Simulation summary

With rev-vdW-DF2, we obtain for the band of the C-C stretch of CH bonded to two C and Hf (the higher in wavenumber of 2 such; 2 modes per cell) at the reacting site before the step O-Hf(C5H5)(NMe2)2* → O-HfH(C5H5)(NMe2)* + MeN=CH2 (earlier: HfCp(NMe2)3 binds at O-H and loses NMe2 as HNMe2) on hydroxylated α-cristobalite SiO2(101) (single silanols, 4.9 OH/nm²) (1.6 nm² cell) (remark: not checked against measurements) an absolute IR intensity A per cell (E-field perpendicular to the surface) of 0.1 km/mol.

Calculations on the band of the Ge-H stretch of GeH bonded to three Si (one mode per cell) at the reacting site before the step I* + H* → HI(g) (at facing atoms of two dimer rows (Si-I and Ge-H)) on otherwise H-covered Si(001)-2×1 (2.4 nm² cell) with PBEsol (remark: not checked against measurements) yield an absolute IR intensity A per cell (E-field perpendicular to the surface) of 14 km/mol.

Calculations on the band of the skeletal bend at C bonded to two C and N (mixed with the skeletal bend at CH bonded to two C; the 2nd highest in wavenumber of 4 such; one mode per cell) at the reacting site after the step OH* + aniline → NHPh* + H2O on hydroxylated monoclinic HfO2(-111), with 2.3 terminal OH and 2.3 bridging OH per nm² (1.3 nm² cell) with PBEsol (remark: not checked against measurements; the product may have lower forms) yield an absolute IR intensity A per cell (E-field perpendicular to the surface) of 14 km/mol.

With r²SCAN+rVV10, we obtain for the band of the N-H stretch of weakly hydrogen-bonded NH bonded to two Si (one mode per cell) at the reacting site before the step N-MoF5* + N2H4 → N-MoF4(NHNH2)* + HF (earlier: MoF6 binds at N-H and loses F as HF; one surface proton had also moved) on (0001) surface of β-Si3N4 bearing 6.0 NH2 and 6.0 NH per square nanometer (1.5 nm² cell) (remark: not checked against measurements) an absolute IR intensity A per cell (E-field perpendicular to the surface) of 13 km/mol.